Simulation summary

Task: estimate the r2SCAN meta-GGA result for LaCo<sub>2</sub>BP [I4mm].
Answer: boron 2p occupation number per atom 2.5, barycentre of the filled part of the B 2p band referenced to the Fermi energy -3.53 eV, phosphorus 3p occupation number per atom 3.6 and barycentre of the filled part of the P 3p band referenced to the Fermi energy -4.55 eV